Simulation summary

Ta4BP (I422) by RPA@r2SCAN → E_mix (ref. Ta2B and Ta2P, both I4/mcm) -19.77 meV per atom